Simulation summary

Formula; Symmetry; System; Method; Remark; Result; experiment
WBS₄; P2₁; -; HSE06+D3; -; heat of formation -0.64 eV/atom; -
Hf₃Sn₇O₂₀; Cmmm; (100) surface; r²SCAN; -; γ_surf 1.26 J m⁻²; -
Cu₂AsO₄; I4₁/amd; -; r²SCAN; the magnetic order is undecided; "largest local moment 0.39 μB; magnetisation μ_0M 0.15 T; absolute value of the spin polarization at E_F 100 %; magnetic energy difference ΔE = E_other − E_FM (lowest-energy other order) 1 meV per magnetic atom"; -
Pd3AuS4; Cmmm; -; r²SCAN; -; heat of formation -0.36 eV/atom; -
Pb₂OsO₆; P4₂/mnm; -; r²SCAN; -; volume 15.1 Å3/atom; -
Ge2MoN4; Imma; -; r²SCAN; -; net magnetization 0.00 μB per atom; -
K4Ba4Bi4HfSn3O24; I4mm; -; r²SCAN; -; K_0 135 GPa; -
(NS2)(AsF6); C2/m; -; r²SCAN+rVV10; -; heat of formation -1.56 eV/atom; (NS2)(AsF6) (phase not stated): formation enthalpy = -1413.8 kJ/mol (298 K, fluorine reaction calorimetry)
MgCdIn₂I₆; P2₁/m; (103) surface; r²SCAN+rVV10; -; γ_surf 0.21 J m⁻²; -
Li₁₈Cd₁₁Sn₉SbHS₃₉; P1; (-111) surface; r²SCAN; -; γ_surf 0.26 J m⁻²; -
Ba₄Te₃; R-3m; -; r²SCAN+rVV10; -; heat of formation -1.76 eV/atom; -
Zr₄CoGa; P4/mcc; -; r²SCAN; -; "density ρ 7.02 g/cc; signed distance to the hull of all other phases (positive above) 51 meV atom⁻¹; cohesive energy 5.37 eV/atom; electronic DOS g(E_F) 1.02 per eV per atom"; -
Ba₂WO₂N₂; P2₁/c; (010) surface; r²SCAN; -; "E_vac − E_VBM (semilocal DFT) 3.31 eV; depth of the conduction band minimum below the vacuum level in semilocal DFT 0.00 eV"; -
TaS2Cl2; C2/m; -; HSE; -; theoretical band gap 2.33 eV; -
TlPSeS2; Immm; (110) surface; the study of adsorption in HSE06 (starting from r²SCAN+rVV10's structures); -; ΔE_ads(CO) at the HSE06 level -0.03 eV; -
Cd₂O(CO₃); Pnma; -; HSE; -; heat of formation -1.26 eV/atom; -